- SrAl$_{2}$Si$_{2}$ in P$\bar{3}$m1, #164: PW91 electronic DOS in a window of about ±0.2 eV centered on the Fermi energy 0.128 states/eV per atom
- Ag5InPO6 in P312: MACE-MPA-0 (machine-learned potential) elastic stiffness coefficient c$_{44}$ 22.71 GPa
- ordered NiGe$_{0.125}$Si$_{0.875}$ in Pm, #6: DFT (PBEsol) electronic DOS in a window of about ±0.4 eV centered on the Fermi energy 0.272 states/eV per atom
- Cu3CoNi2P3 in Amm2, -1% biaxial strain in the (010) plane: DFT (PBE) (remark: doubtful) average in-plane stress (σ$_{xx}$ + σ$_{yy}$)/2 (tensile > 0) -1.917 GPa
- Na$_{2}$ZnS$_{2}$ in Ibam, #72: DFT (PBE) unit-cell parameter a 6.466 angstrom, unit-cell parameter b 11.18 angstrom, c-axis lattice parameter 5.972 angstrom, mass per unit volume 2.701 g/cm3, ⟨d$_{NN}$⟩ 2.544 angstrom
- BaSrHfNbO$_{6}$ in F$\bar{4}$3m, #216: SCAN formation energy -3.43 eV atom⁻¹
- NbMo$_{2}$ in P$\bar{3}$m1, #164, biaxially strained by +3.6% in the (0001) plane: rSCAN theoretical energy band gap 0.00 eV
- SiNbCN in P4/mmm, #123: MACE-MPA-0 (machine-learned potential) lowest zone-center optical phonon frequency (negative if imaginary) -430.1 cm-1
- Bi$_{2}$FeAlO$_{6}$ in R3, #146, strained +4.5% in shear between [1$\bar{1}$00] and [0001]: hybrid DFT (HSE06) (remark: doubtful: the step to a band edge, which was taken from another method's bands, may not hold here) theoretical energy band gap 3.18 eV
- K$_{4}$CdAs$_{2}$ in R$\bar{3}$m, #166: DFT (PBEsol) (remark: without LO-TO splitting) ω$_{max}$(Γ) 257 cm-1
- Pb$_{2}$HfTiO$_{6}$ in P4mm, #99, biaxially strained by +0.75% in the (100) plane: MACE-MPA-0 (machine-learned potential) strain-induced change in total energy 0.965 meV atom⁻¹, average in-plane stress (σ$_{xx}$ + σ$_{yy}$)/2 (tensile > 0) 1.455 GPa
- rubidium hexafluorohafnate in P$\bar{3}$m1, #164: DFT (PBE) (remark: without LO-TO splitting) ω$_{max}$(Γ) 570 cm-1